First-principles data

With PBEsol, we obtain for Si1 Te4 Tl2 Zn1 in I-42m a calculated band gap Eg of 0.27 eV.

Calculations on the (100) surface of Hf1 N4 Sc5 in C2/m (20.2 Å film) with SG4 yield a calculated band gap Eg of 0.00 eV.

Calculations on the (100) surface of BaGaSbF in P4/nmm (7.2 Å film) with HSE06 yield a calculated band gap Eg of 0.00 eV.

Calculations on the (001) surface of F8 Ni1 Y2 in C2/m (8.6 Å film) with HSE06 yield a calculated band gap Eg of 6.25 eV.

Calculations on a (101) film of Ni1 Pt1 Ta4 (about 8 Å thick, with Cu for the outermost Ni) with HSE06 yield a calculated band gap Eg of 0.00 eV.

Calculations on the (100) surface of Ag5 Ca6 Ir1 in Cmmm (7.6 Å film) with r2SCAN yield a calculated band gap Eg of 0.00 eV.

Calculations on Ca3SeC3 in P-6m2 with HSE06 yield a calculated band gap Eg of 1.95 eV.

Calculations on the (010) surface of Cu1 In1 Y4 in P21/m (13.9 Å film) with HSE06 yield a calculated band gap Eg of 0.00 eV.